gaseous ScH(NEtMe)2 (name: bis(ethylmethylamido)hydridoscandium) was studied in G0W0@ωB97X-D3(BJ)//ωB97X-D3(BJ) (remark: not checked against measurements), where its binding energy of occupied level 7 (counted from the highest, with levels of like energy grouped) equals 12.6 eV, its binding energy of occupied level 8 (counted from the highest, with levels of like energy grouped) equals 12.9 eV, its binding energy of occupied level 9 (counted from the highest, with levels of like energy grouped) equals 13.4 eV, its binding energy of occupied level 10 (counted from the highest, with levels of like energy grouped) equals 13.8 eV, its binding energy of occupied level 11 (counted from the highest, with levels of like energy grouped) equals 14.4 eV and its binding energy of occupied level 12 (counted from the highest, with levels of like energy grouped) equals 14.7 eV.

gaseous NiH (name: nickel monohydride) was studied in G0W0@ωB97X-D3(BJ)//ωB97X-D3(BJ) (remark: not checked against measurements), where its binding energy of occupied level 7 (counted from the highest, with levels of like energy grouped) equals 11.4 eV and its binding energy of occupied level 8 (counted from the highest, with levels of like energy grouped) equals 11.8 eV.

gaseous AsHMe (name: hydrido(methyl)arsenic) was studied in G0W0@ωB97X-D3(BJ)//ωB97X-D3(BJ) (remark: not checked against measurements), where its binding energy of occupied level 7 (counted from the highest, with levels of like energy grouped) equals 14.8 eV, its binding energy of occupied level 8 (counted from the highest, with levels of like energy grouped) equals 18.3 eV, its binding energy of occupied level 9 (counted from the highest, with levels of like energy grouped) equals 19.2 eV and its binding energy of occupied level 10 (counted from the highest, with levels of like energy grouped) equals 23.1 eV.

gaseous C7F8 (name: octafluorotoluene) was studied in G0W0@ωB97X-D3(BJ)//ωB97X-D3(BJ), where its binding energy of occupied level 7 (counted from the highest, with levels of like energy grouped) equals 16.5 eV, its binding energy of occupied level 8 (counted from the highest, with levels of like energy grouped) equals 17.1 eV, its binding energy of occupied level 9 (counted from the highest, with levels of like energy grouped) equals 17.7 eV, its binding energy of occupied level 10 (counted from the highest, with levels of like energy grouped) equals 18.4 eV, its binding energy of occupied level 11 (counted from the highest, with levels of like energy grouped) equals 18.4 eV and its binding energy of occupied level 12 (counted from the highest, with levels of like energy grouped) equals 19.0 eV.

Within G0W0@ωB97X-D3(BJ)//ωB97X-D3(BJ), gaseous TiF4(SMe2) (name: (dimethyl sulfide)tetrafluorotitanium) (remark: not checked against measurements) is found to have a binding energy of occupied level 7 (counted from the highest, with levels of like energy grouped) of 15.0 eV, a binding energy of occupied level 8 (counted from the highest, with levels of like energy grouped) of 15.3 eV, a binding energy of occupied level 9 (counted from the highest, with levels of like energy grouped) of 15.4 eV, a binding energy of occupied level 10 (counted from the highest, with levels of like energy grouped) of 15.5 eV, a binding energy of occupied level 11 (counted from the highest, with levels of like energy grouped) of 15.6 eV and a binding energy of occupied level 12 (counted from the highest, with levels of like energy grouped) of 16.0 eV.

Within G0W0@ωB97X-D3(BJ)//ωB97X-D3(BJ), gaseous RuOBr3 (name: tribromooxoruthenium) (remark: not checked against measurements) is found to have a binding energy of occupied level 7 (counted from the highest, with levels of like energy grouped) of 11.9 eV, a binding energy of occupied level 8 (counted from the highest, with levels of like energy grouped) of 12.4 eV, a binding energy of occupied level 9 (counted from the highest, with levels of like energy grouped) of 12.9 eV, a binding energy of occupied level 10 (counted from the highest, with levels of like energy grouped) of 13.3 eV, a binding energy of occupied level 11 (counted from the highest, with levels of like energy grouped) of 13.4 eV and a binding energy of occupied level 12 (counted from the highest, with levels of like energy grouped) of 13.8 eV.

gaseous Mo(EtCp)2H (name: bis(ethylcyclopentadienyl)hydridomolybdenum) was studied in G0W0@ωB97X-D3(BJ)//ωB97X-D3(BJ) (remark: not checked against measurements), where its binding energy of occupied level 7 (counted from the highest, with levels of like energy grouped) equals 9.6 eV, its binding energy of occupied level 8 (counted from the highest, with levels of like energy grouped) equals 12.0 eV, its binding energy of occupied level 9 (counted from the highest, with levels of like energy grouped) equals 12.2 eV, its binding energy of occupied level 10 (counted from the highest, with levels of like energy grouped) equals 12.6 eV, its binding energy of occupied level 11 (counted from the highest, with levels of like energy grouped) equals 13.0 eV and its binding energy of occupied level 12 (counted from the highest, with levels of like energy grouped) equals 13.6 eV.

gaseous VMe4 (name: tetramethylvanadium) was studied in G0W0@ωB97X-D3(BJ)//ωB97X-D3(BJ) (remark: not checked against measurements), where its binding energy of occupied level 7 (counted from the highest, with levels of like energy grouped) equals 14.0 eV and its binding energy of occupied level 8 (counted from the highest, with levels of like energy grouped) equals 21.5 eV.

Within G0W0@ωB97X-D3(BJ)//ωB97X-D3(BJ), gaseous S(NEt2)2 (name: bis(diethylamido)sulfur) is found to have a binding energy of occupied level 7 (counted from the highest, with levels of like energy grouped) of 12.4 eV, a binding energy of occupied level 8 (counted from the highest, with levels of like energy grouped) of 13.1 eV, a binding energy of occupied level 9 (counted from the highest, with levels of like energy grouped) of 13.3 eV, a binding energy of occupied level 10 (counted from the highest, with levels of like energy grouped) of 14.1 eV, a binding energy of occupied level 11 (counted from the highest, with levels of like energy grouped) of 14.3 eV and a binding energy of occupied level 12 (counted from the highest, with levels of like energy grouped) of 14.8 eV.

Within G0W0@ωB97X-D3(BJ)//ωB97X-D3(BJ), gaseous GeMe3(iPr) (name: isopropyltrimethylgermane) is found to have a binding energy of occupied level 7 (counted from the highest, with levels of like energy grouped) of 14.3 eV, a binding energy of occupied level 8 (counted from the highest, with levels of like energy grouped) of 14.8 eV, a binding energy of occupied level 9 (counted from the highest, with levels of like energy grouped) of 15.3 eV, a binding energy of occupied level 10 (counted from the highest, with levels of like energy grouped) of 16.2 eV and a binding energy of occupied level 11 (counted from the highest, with levels of like energy grouped) of 19.1 eV.

gaseous AsPhCl2 (name: dichloro(phenyl)arsine) was studied in G0W0@ωB97X-D3(BJ)//ωB97X-D3(BJ), where its binding energy of occupied level 7 (counted from the highest, with levels of like energy grouped) equals 12.7 eV, its binding energy of occupied level 8 (counted from the highest, with levels of like energy grouped) equals 13.0 eV, its binding energy of occupied level 9 (counted from the highest, with levels of like energy grouped) equals 13.1 eV, its binding energy of occupied level 10 (counted from the highest, with levels of like energy grouped) equals 13.9 eV, its binding energy of occupied level 11 (counted from the highest, with levels of like energy grouped) equals 14.3 eV and its binding energy of occupied level 12 (counted from the highest, with levels of like energy grouped) equals 15.0 eV.

Within G0W0@ωB97X-D3(BJ)//ωB97X-D3(BJ), gaseous TaF4Cl (name: chlorotetrafluorotantalum) (remark: not checked against measurements) is found to have a binding energy of occupied level 7 (counted from the highest, with levels of like energy grouped) of 15.8 eV, a binding energy of occupied level 8 (counted from the highest, with levels of like energy grouped) of 16.2 eV, a binding energy of occupied level 9 (counted from the highest, with levels of like energy grouped) of 16.9 eV, a binding energy of occupied level 10 (counted from the highest, with levels of like energy grouped) of 17.5 eV, a binding energy of occupied level 11 (counted from the highest, with levels of like energy grouped) of 17.6 eV and a binding energy of occupied level 12 (counted from the highest, with levels of like energy grouped) of 18.1 eV.